monoclinic CFeGe₂MnSc₂ (Cm) was studied in r²SCAN, where its electrons per atom (filled shells, Ge 4s) equals 1.4, its band centre from the Fermi level (filled shells, Ge 4s) equals -9.26 eV, its electrons per atom (filled shells, Ge 4p) equals 3.2, its band centre from the Fermi level (filled shells, Ge 4p) equals -3.34 eV, its electrons per atom (filled shells, C 2p) equals 3.5 and its band centre from the Fermi level (filled shells, C 2p) equals -3.62 eV.
CrPd3Cu2 (Cmmm) was studied in r²SCAN, where its resistivity times mean free path along worst axis equals 21.5 ×10⁻¹⁶ Ω m².
orthorhombic AlB₃EuO₇ (Cmme) was studied in r²SCAN, where its quadrupole coupling size (Al) equals 14.6 MHz and its highest NQR line (Al) equals 4.24 MHz.
monoclinic CH₇N₃O₄S (P2₁/c) was studied in r²SCAN, where its r2SCAN gap without the coupling equals 6.16 eV.
CaO2 (C2/c) was studied in r²SCAN, where its r2SCAN gap without the coupling equals 3.61 eV.
Cs6MgCl8 (Fm-3m) was studied in r2SCAN+rVV10, where its mean electron mass equals 0.58 electron masses.
Within r²SCAN, orthorhombic IrNb₂Pd₂ (Immm) is found to have a mean Bader basin volume (Nb) of 13.1 Å³, a mean Bader basin volume (Ir) of 19.7 Å³ and a mean Bader basin volume (Pd) of 16.4 Å³.
Within r²SCAN, tetragonal Cu₂Ga₂HfNi₂Ti (P-4m2) is found to have a volume of 13.4 Å³ per atom.